DFT results

[GGA-PBEsol] Sr3IrO6 (P21/c, monoclinic), neutral vacant oxygen site (site 3 of 3), 40-atom simulation cell, with respect to the elemental phases (remark: not the ground state): E_f = 2.89 eV
[MACE-MPA-0+D3(BJ) (machine-learned potential)] YAgSe2 (P-3m1, trigonal): K_0 = 67 GPa
[r²SCAN] Ti4CrCN4 (R3m), neutral C vacancy, 40-atom cell, from the pure elements: E_f = 1.71 eV
[GGA-PBEsol] Au2Cu3Zn3 (Pmmm, orthorhombic), neutral antisite zinc on the gold sublattice, 32-atom simulation cell, with respect to the elemental phases: E_f = 0.31 eV
[GAM] Al8PAs7 (R3), Si substituting for P, 1 in 4: calculated widest band gap in the vicinity of the Fermi level = 0.363 eV, calculated ε(lowest unoccupied) − ε(highest occupied) = 0.000 eV
[PET-MAD-S 1.6 (machine-learned potential)] CaCuAsF (P4/nmm): volume per atom = 16.4 Å3/atom
[r²SCAN] Au3Cu7(100) surface (C2/m, monoclinic), d_slab = 13.3 Å (remark: doubtful): density of states within about 0.2 eV of the Fermi energy = 0.250 states/eV per atom
[r²SCAN] Sr2MgAu3Al4 (P-4m2, tetragonal): unit-cell edge length a = 4.441 Å, cell parameter along the c axis = 11.05 Å